Simulation summary

[RPBE//rev-vdW-DF2] surface reaction MoO(a) → Mo(a) + O(a) over Si-terminated Mo3Si(110) precovered by Si at 14.8 per nm², surface cell area 1.35 nm² (remark: the surface itself rearranges; an adsorbed state may be short-lived; the layer has a lower arrangement that the search missed; the barrier may be too high, as the path starts above the reactants' lowest state; the saddle has no imaginary mode on a rigid slab; a lower path, on which other bonds change too, may exist): activation energy (Ea) relative to the adsorbed reactant state = 0.71 eV
[RPBE//rev-vdW-DF2] adsorbed CH2CH → adsorbed C2H2 + adsorbed H on θ-CuAl2(101) with Al/Cu termination: activation energy (Ea) relative to the adsorbed reactant state = 1.26 eV
[r²SCAN+rVV10//rev-vdW-DF2] the reaction CH3C* → CH2C* + H* on Al-terminated NiAl(100) (remark: the same calculation in rev-vdW-DF2 missed its lab check): activation energy (Ea) relative to the adsorbed reactant state = 1.39 eV
[r²SCAN+rVV10//rev-vdW-DF2] reaction Ru(C6H6)(tmm)* → Ru(CH2C(CH)CH2)(C6H6)* + H* on Ru(0001) precovered with 3.1 tmm per nm², 1.59 nm² cell, tmm: trimethylenemethane (remark: the same calculation in rev-vdW-DF2 missed its lab check on clean surfaces' barriers): activation energy (Ea) relative to the adsorbed reactant state = 2.16 eV, ETS − E(gas-phase reactant) = 1.52 eV
[optB88-vdW//rev-vdW-DF2] reaction Co(Me-amd)2* → Co(Me-amd)* + Me-amd* on Si-terminated CoSi2(111) precovered with 16.1 Si per nm², 1.49 nm² cell, Me-amd: N,N'-dimethylacetamidinate (remark: the same calculation in rev-vdW-DF2 missed its lab check on clean surfaces' barriers; the saddle has no imaginary mode on a rigid slab): activation energy (Ea) relative to the adsorbed reactant state = 0.75 eV, ETS − E(gas-phase reactant) = -3.20 eV
[optB88-vdW//rev-vdW-DF2] decomposition of surface-bound CH3CH(CH3)OH to surface-bound CH3CH(CH2)OH and H on Rh(111) with 9.9 coadsorbed F atoms per nm², surface cell area 1.01 nm² (remark: the same calculation in rev-vdW-DF2 missed its lab check on clean surfaces' barriers): activation energy (Ea) relative to the adsorbed reactant state = 0.88 eV, change in apparent activation energy relative to the clean surface, both measured from the gas phase = -0.72 eV
[optB88-vdW//rev-vdW-DF2] the reaction cyclo[CH(SiI)CHCHCHCH]* → cyclo[CH(Si)CHCHCHCH]* + I* on Si-terminated HfSi(210) (axes b < c < a) (remark: the same calculation in rev-vdW-DF2 missed its lab check; the top lies below the separated reactants or products): activation energy (Ea) relative to the adsorbed reactant state = 0.24 eV
[r²SCAN+rVV10//rev-vdW-DF2] surface reaction HCOOH(ads) → COOH(ads) + H(ads) on Cp-covered Ir(111) (1.9 Cp nm⁻²), surface cell area 1.61 nm² (remark: the same calculation in rev-vdW-DF2 missed its lab check on clean surfaces' barriers; the layer has a lower arrangement that the search missed): activation energy (Ea) relative to the adsorbed reactant state = 0.50 eV, reverse barrier referenced to the products adsorbed separately = 1.53 eV
[r²SCAN+rVV10//rev-vdW-DF2] H loss from (CH3)3CNH2* to give (CH3)3CNH* and H* on the Al-terminated (110) facet of Al3Ta already carrying 17.2 Al adatoms per nm², surface cell area 1.4 nm² (remark: the same calculation in rev-vdW-DF2 missed its lab check on clean surfaces' barriers): activation energy (Ea) relative to the adsorbed reactant state = 1.18 eV, reverse barrier referenced to the products adsorbed separately = 1.79 eV, ETS − E(gas-phase reactant) = 0.16 eV, change in apparent activation energy relative to the clean surface, both measured from the gas phase = 0.13 eV
[rev-vdW-DF2] surface reaction SiH(CH3)3_ads → SiH(CH3)2_ads + CH3_ads on Mo(110) with a Si precoverage of 10.7 × 10¹⁴ atoms/cm², surface cell area 1.12 nm² (remark: this method missed its lab check on clean surfaces' barriers): activation energy (Ea) relative to the adsorbed reactant state = 1.24 eV, ETS − E(gas-phase reactant) = 0.77 eV
[r²SCAN+rVV10//rev-vdW-DF2] loss of one H atom from adsorbed SiHI2 to the Si/Ti-terminated Ti5Si3(0001) surface, leaving SiI2* and H* (remark: the same calculation in rev-vdW-DF2 missed its lab check; run without spin, with rev-vdW-DF2's change with spin added; the program warned about an electronic state): activation energy (Ea) relative to the adsorbed reactant state = 0.49 eV
[RPBE//rev-vdW-DF2] reaction CoCp(CO)2* → Co(cyclo[CCHCHCHCH])(CO)2* + H* on Co/Si-terminated CoSi(100) precovered with 20.5 Co per nm², surface cell area 1.56 nm² (remark: may include the slab's own magnetism; a pose with a barely broken bond is lower; an adsorbate's ring lies on the surface, and has nearly left its metal; an adsorbed state may be short-lived; it may split as it lands): activation energy (Ea) relative to the adsorbed reactant state = 0.97 eV
[RPBE//rev-vdW-DF2] SiH2I2* dissociating to SiHI2* + H* on Ni/Si-terminated NiSi(111) at 1.9 acac/nm², 1.54 nm² cell, acac: acetylacetonate (remark: a lower path may have been missed; the saddle is mainly another motion than the bond's breaking; the reactant is unbound in this method, so this means little): activation energy (Ea) relative to the adsorbed reactant state = 0.32 eV
[rev-vdW-DF2] SiH2-elimination step cyclo[C(CH3)(SiH2)CHCHCHCH]* → (MeCp)* + SiH2* on an Si-terminated ZrSi2(021) slab (cell axes ordered c < a < b) (remark: this method missed its lab check): activation energy (Ea) relative to the adsorbed reactant state = 0.74 eV
[r²SCAN+rVV10//rev-vdW-DF2] reaction Si(CH3)2(OCH(CH2N(CH3)2)(CH3))* → dmap* + Si(CH3)2* on Ni(111), dmap: 1-dimethylamino-2-propoxide (remark: the same calculation in rev-vdW-DF2 missed its lab check): activation energy (Ea) relative to the adsorbed reactant state = 0.83 eV
[rev-vdW-DF2] reaction HCl* → Cl* + H* on Si-terminated NiSi2(111) precovered with 9.5 Cl per nm², surface cell area 1.15 nm² (remark: this method missed its lab check on clean surfaces' barriers; the surface itself rearranges; the layer rearranges into a higher form than its reference, and a lower one may exist): activation energy (Ea) relative to the adsorbed reactant state = 1.25 eV, reverse barrier referenced to the products adsorbed separately = 1.37 eV, ETS − E(gas-phase reactant) = 1.06 eV, change in apparent activation energy relative to the clean surface, both measured from the gas phase = 1.01 eV
[optB88-vdW//rev-vdW-DF2] CHOH* dissociation to COH* and H* on C54-phase TiSi2(131) with mixed Si/Ti termination (indexed with a < b < c) (remark: the same calculation in rev-vdW-DF2 missed its lab check): activation energy (Ea) relative to the adsorbed reactant state = 0.91 eV
[RPBE//rev-vdW-DF2] the reaction CH3O* → CH3* + O* on Hf/N-terminated HfN(100): activation energy (Ea) relative to the adsorbed reactant state = 2.11 eV
[rev-vdW-DF2] CoI* → Co* + I* on Co(0001) (remark: this method missed its lab check): activation energy (Ea) relative to the adsorbed reactant state = 0.07 eV
[optB88-vdW//rev-vdW-DF2] reaction Sc(Cp)* → Sc(cyclo[CCHCHCHCH])* + H* on Al/Sc-terminated Al3Sc(111) precovered with 6.9 Sc per nm², surface cell area 1.16 nm² (remark: the same calculation in rev-vdW-DF2 missed its lab check on clean surfaces' barriers; the program warned about an electronic state): activation energy (Ea) relative to the adsorbed reactant state = 0.40 eV, reverse barrier referenced to the products adsorbed separately = 1.30 eV
[r²SCAN+rVV10//rev-vdW-DF2] surface reaction AlH2(CH2CHCH2)_ads → AlH2_ads + CH2CHCH2_ads on Ni2Al3(10-11), Al termination (remark: the same calculation in rev-vdW-DF2 missed its lab check; the barrier may be too low, as DFT didn't follow the whole path): activation energy (Ea) relative to the adsorbed reactant state = 0.52 eV, ETS − E(gas-phase reactant) = -2.39 eV
[optB88-vdW//rev-vdW-DF2] reaction Si2H6* → 2 SiH3* on Si-terminated TaSi2(10-12) precovered with 9.2 Cl per nm², surface cell area 1.53 nm² (remark: the same calculation in rev-vdW-DF2 missed its lab check on clean surfaces' barriers; the surface itself rearranges; the layer rearranges into a lower form than its reference; it may split as it lands; the layer has a lower arrangement that the search missed; counts from the reactant's rearranged layer; the top may be too high, as its layer is in a higher form than the reactant's; may include a further rebuilding of the surface; the layer is metastable; only an estimate, as no saddle converged): activation energy (Ea) relative to the adsorbed reactant state = 2.93 eV
[r²SCAN+rVV10//rev-vdW-DF2] surface reaction CO2* → CO* + O* over η2-CuAl(001) (Al/Cu termination, b < c < a setting) (remark: the same calculation in rev-vdW-DF2 missed its lab check): activation energy (Ea) relative to the adsorbed reactant state = 1.00 eV, ETS − E(gas-phase reactant) = -0.64 eV
[rev-vdW-DF2] surface decomposition of CHCHCHCHCH* to CHCHCHCHC* + H* on the Si termination of Mo5Si3(110) (remark: this method missed its lab check): activation energy (Ea) relative to the adsorbed reactant state = 0.98 eV
[rev-vdW-DF2] dissociation of adsorbed WOCl4 into adsorbed WOCl3 and Cl on O-covered, Si-terminated tetragonal WSi2(112) (12.1 O nm⁻²), surface cell area 1.24 nm² (remark: this method missed its lab check on clean surfaces' barriers; the surface itself rearranges; it may split as it lands; the barrier may be far too high, as the path may not begin at the reactant's lowest pose; the layer rearranges into a higher form than its reference, and a lower one may exist; may include a further rebuilding of the surface; a lower path, on which other bonds change too, may exist): activation energy (Ea) relative to the adsorbed reactant state = 1.54 eV
[RPBE//rev-vdW-DF2] CH3CHCH2* → CH2CHCH2* + H* elementary reaction on Si-terminated PtSi ((011) facet, axes b < a < c) with an Si precoverage of 15.8 per nm², surface cell area 1.58 nm² (remark: the surface itself rearranges; the barrier may be too high, as the path starts above the reactants' lowest state; the search may have missed a lower arrangement of the layer): activation energy (Ea) relative to the adsorbed reactant state = 1.81 eV
[optB88-vdW//rev-vdW-DF2] reaction Si3H8* → SiH3SiH2* + SiH3* on Si-terminated tetragonal MoSi2(112) precovered with 3.6 (Cp) per nm², surface cell area 1.65 nm² (remark: the same calculation in rev-vdW-DF2 missed its lab check on clean surfaces' barriers; the barrier may be too high, as the path starts above the reactants' lowest state; the layer rearranges into a higher form than its reference, and a lower one may exist; the search may have missed a lower arrangement of the layer): activation energy (Ea) relative to the adsorbed reactant state = 1.74 eV, ETS − E(gas-phase reactant) = 1.17 eV
[rev-vdW-DF2] Al(CH3O)(CH3)* → Al(CH3O)* + CH3* step on Al-terminated D0₂₃ ZrAl3(110) (remark: this method missed its lab check): activation energy (Ea) relative to the adsorbed reactant state = 0.92 eV
[r²SCAN+rVV10//rev-vdW-DF2] the reaction Ti(cyclo[CCHCHCHCH])(CH3)2(Cp)* → Ti(CH3)2(Cp)* + cyclo[CCHCHCHCH]* on Si-terminated TiSi(210) (axes b < c < a) (remark: the same calculation in rev-vdW-DF2 missed its lab check; an adsorbate's ring lies on the surface, and has nearly left its metal): activation energy (Ea) relative to the adsorbed reactant state = 1.01 eV
[RPBE//rev-vdW-DF2] cleavage of AlI3* into AlI2* + I* on an Al3Ti(110) slab terminated by Al and pre-covered by 3.6 CH3CH(CH3)O per nm², surface cell area 1.4 nm² (remark: the layer rearranges into a higher form than its reference, and a lower one may exist; an adsorbed state may be short-lived; it may split as it lands; the saddle has no imaginary mode on a rigid slab; the reactant is unbound in this method, so this means little; the top lies below the separated reactants or products): activation energy (Ea) relative to the adsorbed reactant state = -0.16 eV
[optB88-vdW//rev-vdW-DF2] elementary step CH3CH2I* + * → CH3CHI* + H* on Pt(111) (remark: the same calculation in rev-vdW-DF2 missed its lab check): activation energy (Ea) relative to the adsorbed reactant state = 1.08 eV, ETS − E(gas-phase reactant) = -0.11 eV